Calculated properties

Within RPBE//rev-vdW-DF2, SiH2CH3 adsorbed on Ru/Si-terminated CsCl-type RuSi(110) precovered with 16.5 Ru per nm² (supercell area of 0.97 nm²) (remark: the same calculation in rev-vdW-DF2 missed its lab check on clean surfaces; the program warned about an electronic state) is found to have a formation energy (against CH4(g), SiH4(g) and H2(g)) of -1.29 eV and a change in adsorption energy from the clean surface (positive if weaker) of -0.86 eV.
aqueous Si–N hydrolysis assisted by H3PO4 at the SiH-NH corner site of a Si4(NH)6 cage cluster model of silicon nitride with the remaining corners capped by H (3 additional explicit water molecules, 1 M etchant, associative mechanism) was studied in ωB97M-V/SMD//B3LYP-D4 (remark: this method missed its lab check; no saddle was found, so a constrained structure stands in for it), where its electronic energy of the first transition state relative to the separated reactants (Si-O forms) equals -55.9 kJ/mol.
Within RPBE//rev-vdW-DF2, the CN adsorbate on the CoAl(110) slab with mixed Al–Co termination and a pre-existing Al adlayer of 14.3 atoms/nm² (supercell area of 0.91 nm²) (remark: the same calculation in rev-vdW-DF2 missed its lab check on clean surfaces) is found to have a formation energy (against CH4(g), NH3(g) and H2(g)) of 2.26 eV and a change in adsorption energy from the clean surface (positive if weaker) of 0.04 eV.
Within RPBE//r²SCAN+rVV10, the reaction O-SiHCl2* + H2 → O-SiH2Cl* + HCl (co-reactant's ligand exchange; following O-H* + SiHCl3 → O-SiHCl2* + HCl; the grafted Si is bonded to one O of the surface) on low-cristobalite SiO2(101) carrying 4.9 single (Q³) SiOH groups per 100 Å² (cell area 1.63 nm²) (remark: r2SCAN+rVV10 missed its lab check on barriers) is found to have an activation barrier (from the adsorbed state) of 2.14 eV, a transition-state energy (relative to the separated reactants) of 2.16 eV and a reverse barrier (from the adsorbed products) of 1.19 eV.
Within PBEsol ΔSCF on HSE06 geometries, a Si atom (bonded to 3 O at 1.61 to 1.66 Å and 1 Si at 2.48 Å; 1.3 Å from the defect's centre; 4.0 Å into the amorphous SiO2 from the interface at the C face (000-1) of 4H-SiC) at an O vacancy (charge 0; 4.3 Å into the amorphous SiO2 from the interface at the C face (000-1) of 4H-SiC) in a stack of nitrided SiO2 on the polar faces of 4H-SiC (remark: atoms' shifts narrowly missed their lab check; one small model of the interface; the frozen core made Si's shifts 12% too large in test molecules) is found to have a core-level Si 2p binding-energy shift (relative to the same atom without the defect) of -0.54 eV, an initial-state part of the Si 2p shift (relative to the same atom without the defect) of -0.07 eV and a final-state (screening) part of the Si 2p shift (relative to the same atom without the defect) of -0.47 eV.
MoO2Br2 on Mo(321) with 7.2 preadsorbed CH3 per nm² (supercell area of 1.11 nm²) was studied in optB88-vdW//rev-vdW-DF2 (remark: the same calculation in rev-vdW-DF2 missed its lab check on clean surfaces; the layer rearranges into a higher form than its reference, and a lower one may exist; an adsorbed state may be short-lived; it may split as it lands; the search may have missed a lower arrangement of the layer), where its change in adsorption energy from the clean surface (positive if weaker) equals 2.89 eV.
A W-for-Ti substitution in antiferrodistortive SrTiO3 (charge +1, spin 1/2, about C1 symmetry, nucleus: W with 6 O at 1.88 to 1.97 Å, part of the defect and with the most spin) was studied in DFT-HSE06 (remark: transition-metal guests' couplings missed their lab check; some of the distortion may be the host's own; the orbital term is left out, and may be large; the isotropic part lacks core polarization; in a test radical the isotropic part was over 25% off the all-electron value), where its axial ¹⁸³W hyperfine coupling b (A∥ = a + 2b) equals -21.2 MHz.
Within DFT-PBEsol, the band of the rock of NH2 bonded to Si (2 modes per cell) at the reacting site after the step N-H* + SiPh(OMe)3 → N-SiPh(OMe)2* + MeOH on β-Si3N4(0001) (NH2: 6.0 nm⁻², NH: 6.0 nm⁻²) (1.5 nm² surface cell) (remark: not checked against measurements; the product may have lower forms; rough, from few k-points) is found to have an infrared intensity (per cell, summed over both in-plane directions) of 210 km/mol.
Within LAK on r²SCAN geometries, an O atom (bonded to 4 Zn at 1.93 to 2.15 Å) (the lower in coupling of 2 such) in amorphous Ga-Zn-O with Ga:Zn = 1:5 (quenched sample no. 5, free of defects) (remark: such values missed their lab check; a learned potential made the glass) is found to have a quadrupole coupling C_Q of ¹⁷O of -2.95 MHz.
Within rev-vdW-DF2, an ordered monolayer of the thiol C8H18S (R-SH → RS* + ½ H2, R = octyl) on β-Mo2N, clean (001) surface (grafting density 3.69 molecules/nm², 2 per simulation cell) (remark: not checked against measurements; r2SCAN+rVV10's magnetism here may be an artefact; the uncoated surface has a lower, rebuilt form) is found to have a reaction energy per molecule (from the uncoated surface and the gas, negative if favourable) of -2.76 eV and a reaction energy per area (from the uncoated surface and the gas, negative if favourable) of -10.2 eV/nm².
Within DD-PBE0, a single F-for-O substitution in amorphous-phase Ga2O3 (at the oxygen site whose three bonds to gallium measured 1.81, 1.87 and 1.92 Å before defect formation) (remark: a learned potential made the glass; not checked against measurements; one site in one model) is found to have a Fermi level, counted upwards from the conduction band minimum, at which the ion takes two electrons and parts into a neutral O vacancy and a distant ion (charge +1) of -0.56 eV.
Within HSE06 ΔSCF, a Si atom (bonded to 4 O at 1.61 to 1.73 Å; 2.9 Å from the defect's centre; 0.3 Å into the amorphous SiO2 from the interface) at an O vacancy (charge +2; 1.3 Å into the amorphous SiO2 from the interface) in a stack of β-phase Ga2O3(-201) with an amorphous SiO2 overlayer (remark: atoms' shifts narrowly missed their lab check; one small model of the interface; includes a wider rearrangement of the stack; atoms move off their sites; the frozen core made Si's shifts 12% too large in test molecules) is found to have a core-level Si 2p binding-energy shift (relative to the same atom without the defect) of 0.78 eV.
rock salt ZnO with Na on 25% of the cation sites and Sc on 25% of the cation sites (stress-free, one quasi-random Zn24Na12Sc12O48 cell) was studied in r²SCAN+rVV10 (remark: not checked against measurements), where its lattice constant a equals 4.371 Å.
An O atom (bonded to 1 In, 1 Ga and 1 Zn; 3.98 Å from the defect) at an O vacancy holding two H (charge 0; as two H on metals; the missing O was bonded to 2 In, 1 Ga and 1 Zn; nearest metals Zn at 1.7 Å, Ga at 2.0 Å, In at 2.8 Å, In at 2.8 Å and In at 3.2 Å) in amorphous indium gallium zinc oxide with an atomic ratio of In:Ga:Zn = 3:2:1 was studied in DFT-r2SCAN (remark: not checked against measurements; a learned potential made the glass; includes a lasting rearrangement of the glass; with the core hole its sign may differ), where its initial-state O 1s binding-energy shift (relative to its element's mean in the defect-free film) equals 0.03 eV and its initial-state O 1s binding-energy shift (relative to the same atom without the defect) equals 0.21 eV.
Within PBEsol + non-self-consistent spin-orbit coupling on rescaled r²SCAN geometries, a free-standing [110] nanowire (d = 0.81 nm) of Mo-Al compound Mo3Al (space group Pm-3n) (24 atoms per unit cell, composition Al6Mo18, T = 300 K, transport along the wire axis) (remark: not checked against measurements; functionals differ widely on its moments; its moments gain little, and may vanish with more k-points) is found to have a ballistic conductance (Fermi level shifted by -0.2 eV) of 1.73 G₀, a ballistic conductance (Fermi level shifted by -0.1 eV) of 2.04 G₀, a ballistic conductance (Fermi level shifted by +0.1 eV) of 1.73 G₀ and a ballistic conductance (Fermi level shifted by +0.2 eV) of 1.13 G₀.
The vacancy–Te complex (V_P–Te_P) in 3C-GaP (charge +1, spin 1/2, about C1 symmetry, nucleus: P with 4 Ga at 2.35 to 2.43 Å, 5.78 Å from the atom with the most spin) was studied in DFT-HSE06 (remark: this charge is never the stable one), where its net spin on the atom (in its Voronoi cell) equals 0.026 electrons, its net s spin on the atom (in its PAW sphere) equals 0.006 electrons and its net p spin on the atom (in its PAW sphere) equals 0.012 electrons.